| compound | system | functional | remark | minimum E_seg with respect to an equivalent bulk NiAl site (negative if bound) [eV] |
|---|---|---|---|---|
| Al-site Ag in the Σ5 (310)/[001] symmetric tilt GB of NiAl with the CsCl structure | number of solute atoms per unit GB area = 1.29 nm⁻² | DFT (PBEsol) | not checked against measurements | -0.66 |